- reduction [Cu(H2O2)(O2)(H2O)4]⁺ + e⁻ = [Cu(HO2)2(H2O)3] + H2O in aqueous solution, ligand, in any protonation state: peroxide: LC-ωPBE-D3(BJ)/SMD//B3LYP-D4 with no outer waters and a literature proton hydration energy (remark: the same calculation in ωB97M-V/SMD missed its lab check; the method's mean absolute error on like measurements is 0.44 V; a ligand is largely a radical, so the oxidation state is only formal) standard reduction potential vs SHE 0.48 V
- aqueous half-reaction [WOF5(OH)]²⁻ + H⁺ + e⁻ ⇌ [WOF5]²⁻ + H2O: PBE0-D3(BJ)/SMD//B3LYP-D4 with no outer waters (remark: the same calculation in ωB97M-V/SMD missed its lab check; the method's mean absolute error on like measurements is 0.38 V) standard reduction potential vs SHE 0.36 V
- the aqueous half-reaction [TeO2F2(OH)2]²⁻ + 2 H⁺ + 2 e⁻ ⇌ [TeO2F2]²⁻ + 2 H2O: PBE0-D3(BJ)/SMD//B3LYP-D4 with 12 explicit outer waters (remark: the method's mean absolute error on like measurements is 0.19 V) standard reduction potential vs SHE 1.13 V
- aqueous-phase redox equilibrium [GeCl2(OH)3]⁻ + 2 e⁻ + 2 H⁺ ⇌ [GeCl2(OH)]⁻ + 2 H2O: ωB97M-V/C-PCM//B3LYP-D4 with no outer waters (remark: the same calculation in ωB97M-V/SMD missed its lab check) standard reduction potential vs SHE -0.03 V
- aqueous reduction reaction [TiF2(OH)3(H2O)]⁻ + H⁺ + e⁻ ⟶ [TiF2(OH)2(H2O)2]⁻: ωB97M-V/SMD//B3LYP-D4 with 12 explicit outer waters (remark: the method's mean absolute error on like measurements is 0.19 V) standard reduction potential vs SHE -0.04 V
- electrode reaction [SbOF3(OH)2]²⁻ + 2H⁺ + 2e⁻ ⇄ [SbF3(OH)2]²⁻ + H2O (aqueous): LC-ωPBE-D3(BJ)/SMD//B3LYP-D4 with no outer waters (remark: the same calculation in ωB97M-V/SMD missed its lab check; the method's mean absolute error on like measurements is 0.44 V) standard reduction potential vs SHE 0.44 V
- the aqueous half-reaction [PtCl2(OH)4]²⁻ + 2 H⁺ + 2 e⁻ ⇌ [PtCl2(OH)2]²⁻ + 2 H2O: r2SCAN-D4/SMD//B3LYP-D4 with no outer waters (remark: the same calculation in ωB97M-V/SMD missed its lab check; the method's mean absolute error on like measurements is 0.26 V) standard reduction potential vs SHE 0.76 V
- aqueous half-reaction [WO2F(OH)2(H2O)]⁻ + H⁺ + e⁻ ⇌ [WOF(OH)3]⁻ + H2O: ωB97M-V/SMD//B3LYP-D4 with no outer waters (remark: this method missed its lab check; the method's mean absolute error on like measurements is 0.49 V) standard reduction potential vs SHE -0.37 V
- aqueous [WO2F4]²⁻/[WOF4(OH)]²⁻ couple with H⁺ uptake: ωB97M-V/SMD//B3LYP-D4 with 12 explicit outer waters (remark: the method's mean absolute error on like measurements is 0.19 V) standard reduction potential vs SHE -0.28 V
- aqueous half-reaction [Cu(C4H2O4)(H2O)3] + e⁻ ⇌ [Cu(C4H2O4)(H2O)2]⁻ + H2O, ligand, in any protonation state: maleate: LC-ωPBE-D3(BJ)/SMD//B3LYP-D4 with no outer waters and a literature proton hydration energy (remark: the same calculation in ωB97M-V/SMD missed its lab check; the method's mean absolute error on like measurements is 0.44 V) standard reduction potential vs SHE 0.19 V
- reduction [TiCl(OH)4(H2O)]⁻ + e⁻ → [TiCl(OH)4(H2O)]²⁻ in water: PBE0-D3(BJ)/SMD//B3LYP-D4 with 12 explicit outer waters (remark: the method's mean absolute error on like measurements is 0.19 V) standard reduction potential vs SHE -0.80 V
- the aqueous half-reaction [Cu(C2H3O2)3(H2O)2]⁻ + e⁻ ⇌ [Cu(C2H3O2)3]²⁻ + 2 H2O, ligand, in any protonation state: acetate: ωB97M-V/C-PCM//B3LYP-D4 with no outer waters and a literature proton hydration energy (remark: the same calculation in ωB97M-V/SMD missed its lab check) standard reduction potential vs SHE -0.42 V
- half-cell reaction [PtCl(OH)5]²⁻(aq) + 2 H⁺(aq) + 2 e⁻ ⇌ [PtCl(OH)3]²⁻(aq) + 2 H2O in water: ωB97M-V/SMD//B3LYP-D4 with no outer waters (remark: this method missed its lab check; the method's mean absolute error on like measurements is 0.49 V) standard reduction potential vs SHE 0.95 V
- aqueous reduction reaction [WO2F3(OH)]²⁻ + e⁻ ⟶ [WO2F3(OH)]³⁻: ωB97M-V/SMD//B3LYP-D4 with no outer waters and a literature proton hydration energy (remark: this method missed its lab check; the method's mean absolute error on like measurements is 0.49 V) standard reduction potential vs SHE -1.96 V
- reduction half-reaction [Fe(CN)2(H2O)4]⁺ + e⁻ → [Fe(CN)2(H2O)4] in water, ligand, in any protonation state: cyanide: r2SCAN-D4/SMD//B3LYP-D4 with 12 explicit outer waters (remark: the method's mean absolute error on like measurements is 0.30 V) standard reduction potential vs SHE 0.20 V
- electrode reaction [AsO2(HPO4)(OH)]²⁻ + 2H⁺ + 2e⁻ ⇄ [As(PO4)(OH)2]²⁻ + H2O (aqueous), ligand, in any protonation state: phosphate: ωB97M-V/SMD//B3LYP-D4 with 12 explicit outer waters (remark: the method's mean absolute error on like measurements is 0.19 V) standard reduction potential vs SHE 0.43 V
- electrode reaction [AsO2(C2O4)(OH)]²⁻ + 2H⁺ + 2e⁻ ⇄ [AsO(C2O4)(OH)]²⁻ + H2O (aqueous), ligand, in any protonation state: oxalate: DLPNO-CCSD(T)/CBS//B3LYP-D4 plus ωB97M-V/SMD solvation with no outer waters (remark: the same calculation in ωB97M-V/SMD missed its lab check; the method's mean absolute error on like measurements is 0.29 V) standard reduction potential vs SHE 0.50 V
- aqueous [TiF2(OH)2(H2O)2]⁰/⁻ redox couple: ωB97M-V/SMD//B3LYP-D4 with 12 explicit outer waters (remark: the method's mean absolute error on like measurements is 0.19 V) standard reduction potential vs SHE -0.47 V
- reduction [WOF4(OH)]⁻ + e⁻ → [WOF4(OH)]²⁻ in water: LC-ωPBE-D3(BJ)/SMD//B3LYP-D4 with no outer waters and a literature proton hydration energy (remark: the same calculation in ωB97M-V/SMD missed its lab check; the method's mean absolute error on like measurements is 0.44 V) standard reduction potential vs SHE -0.58 V